Computed values

optB88-vdW//rev-vdW-DF2 gives Me-amd adsorbed on Ru(10-15) precovered with 17.7 Si per nm² (1.69 nm² cell, Me-amd: N,N'-dimethylacetamidinate) (remark: the same calculation in rev-vdW-DF2 missed its lab check on clean surfaces; the surface itself rearranges; the layer rearranges into a lower form than its reference; the layer is metastable; the clean surface's cell may differ in width) a change in adsorption energy relative to the clean surface (positive = weaker binding) of 0.66 eV.